DFT results

| crystal | space group | case | functional | remark | result |
|---|---|---|---|---|---|
| rhombohedral Ti₆Al₇ | R3̄m, No. 166 | Zn substitutional on Al (6-fold site), 1 of 28 replaced | HSEsol | - | DOS within ~0.4 eV of E_F 0.402 states/eV per atom |
| Ga2V2O7 | C2/m | (110) surface, 9.7 Å film | HSE06 hybrid DFT | - | ionisation energy 5.3 eV |
| Sn6Ge9Si | Cm | neutral Ge interstitial, 32-atom cell, from the pure elements | HSE06 hybrid DFT | doubtful: it includes the strain energy of another functional's geometry | defect formation energy 2.7 eV |
| Sc2PdSi2 | P4/mbm | (100) surface, 9.5 Å film | DFT-LDA | - | electron work function 3.9 eV |
| tetragonal V₄FeS₄ | I4/m, No. 87 | - | r2SCAN meta-GGA | doubtful: it includes the strain energy of another functional's geometry | mixing enthalpy with respect to I4/m V₅S₄ and I4/m Fe₅S₄ -60.16 meV per atom |
| cubic NbW₂Mo | F4̄3m, No. 216 | (110) facet, 4.5 Å slab | HSE12 | - | theoretical E_g 0.0 eV |
| trigonal RbCdIrCl₆ | P312, No. 149 | (112̄0) facet, 13.0 Å slab | DFT (PBEsol) | - | ionisation energy 6.1 eV |
| rhombohedral Sc₄Pd₂AuGa | R3̄m, No. 166 | (101̄0) facet, 4.0 Å slab | DFT (PBEsol) | - | electron work function 3.3 eV |
| tetragonal Nb₈CN₄ | P4/mmm, No. 123 | - | DFT (PBEsol) | - | DOS within ~0.4 eV of E_F 0.584 states/eV per atom |
| orthorhombic AlSiP₃ | Pnma, No. 62 | (001) facet, 6.1 Å slab | HSE06 hybrid DFT | - | ionisation energy 5.6 eV |
| orthorhombic Ta₆NbMo | Cmmm, No. 65 | neutral interstitial C, 32-atom host supercell, chemical potentials taken from the elemental phases | r2SCAN meta-GGA | - | defect formation energy -1.3 eV |
| Ti4GaC2S | P-6m2 | (11-20) surface, 6.2 Å film | DFT-LDA | - | electron work function 3.6 eV |
| monoclinic In₂SSeTe | Cm, No. 8 | 2D sheet, 1L | rev-vdW-DF2 | doubtful | electron work function 5.0 eV |
| La12AgAl3 | P4/mmm | - | r2SCAN meta-GGA | - | cell parameter a 4.975 Å; lattice parameter c 20.03 Å |
| tetragonal Hf₂Nb₂Zn | I4/mmm, No. 139 | (110) facet, 9.4 Å slab | vdW-DF-C09 | - | electron work function 4.0 eV |
| Hf2TiTe6 | C2/m | - | optPBE-vdW | doubtful: it includes the strain energy of another functional's geometry | formation energy -0.8 eV per atom |
| rhombohedral GeSi₃C | R3m, No. 160 | Al substitutional on Si (site 3 of 6), 1 of 18 replaced | SevenNet-l3i5 (machine-learned potential) | doubtful: it relaxed to a cell whose proportions differ from the given one's by over 8% | ΔE_sub 0.1 eV |
| tetragonal RhAg₈ | I4/mmm, No. 139 | (001) facet, 8.1 Å slab | r2SCAN+SOC | doubtful | DOS within ~0.2 eV of E_F 0.302 states/eV per atom |
| rhombohedral Sc₃Zr₅N₈ | R3̄m, No. 166 | O substitutional on N (next to 3 Sc and 3 Zr), 1 of 16 replaced | HSE06 hybrid DFT | - | ΔE_sub -1.7 eV |
| trigonal Si₃CGe₂ | P3m1, No. 156 | (112̄0) facet, 7.3 Å slab | r2SCAN meta-GGA | - | E_surf 0.8 J/m^2 |
| trigonal Na₂ThF₆ | P321, No. 150 | (101̄0) facet, 10.4 Å slab | DFT (PBEsol) | - | conduction band minimum below the vacuum level 1.4 eV |
| monoclinic InGa₂AsSb₂ | Pm, No. 6 | - | DFT (PBEsol) | - | theoretical gap between the highest occupied and lowest unoccupied levels 0.000 eV |
| trigonal ScHfN | P3m1, No. 156 | (112̄0) facet, 8.0 Å slab | HSE06 hybrid DFT | - | theoretical E_g 0.0 eV |
| monoclinic VTaC₂ | C2/m, No. 12 | (100) facet, 19.4 Å slab | HSE06 hybrid DFT | - | theoretical E_g 0.0 eV |
| Cd2HgZn3Te6 | P31m | - | WC | doubtful: it includes the strain energy of another functional's geometry | mixing enthalpy with respect to P3m1 CdZnTe₂ and P3m1 HgZnTe₂ 0.388 meV per atom |
| Rb4HfTe4 | I-42m | - | HSE06 hybrid DFT | - | cell parameter a 7.540 Å; lattice parameter c 14.79 Å; crystal density 4.071 g/cc; average nearest-neighbor distance 3.162 Å; smallest interatomic separation 2.723 Å |
| tetragonal Sr₃CaZn₂ | P4mm, No. 99 | - | MACE-MPA-0 (machine-learned potential) | without LO-TO splitting | highest-frequency Γ mode without LO–TO splitting 134 cm^-1 |
| monoclinic Ti₃VPd₈ | C2/m, No. 12 | - | r2SCAN meta-GGA | - | mean interatomic distance between vanadium and its 12 nearest neighbouring atoms 2.754 Å; mean interatomic distance between titanium and its 12 nearest neighbouring atoms 2.768 Å |
| InSnBi | I4mm | (100) surface, 3.6 Å film | r2SCAN+SOC | - | DOS within ~0.2 eV of E_F 0.568 states/eV per atom |
| orthorhombic Na₂AuCoO₄ | Amm2, No. 38 | (010) facet, 5.4 Å slab | HISS | not the ground state | ionisation energy 6.1 eV |
| Al6As5Sb | Pm | neutral Sb-on-As antisite (site 5 of 5), 24-atom cell | r2SCAN0 | - | theoretical widest DOS gap near the Fermi level E_F 2.311 eV; theoretical gap between the highest occupied and lowest unoccupied levels 2.311 eV |
| trigonal Ca₂Al₂Se₅ | P3̄m1, No. 164 | Ge substitutional on Al, 1 of 8 replaced | r2SCAN+D3(BJ) | - | cell parameter a 4.025 Å; lattice parameter c 16.60 Å; mean dopant–neighbour distance over the 4 closest atoms 2.560 Å; change in cell volume per atom 0.948 % |